amorphous SiO2/largely crystalline HfO2 with an oxide layer of 75% P and 25% Ta by r²SCAN with HSE06's opening (remark: a learned potential made the glass) → calculated slab gap 4.551 eV
a-SiO2/largely crystalline HfO2 with a layer of (Pm,Ce)O_x, Pm:Ce = 75:25 by r²SCAN with HSE06's opening (remark: a learned potential made the glass; 4f levels left out) → calculated slab gap 3.005 eV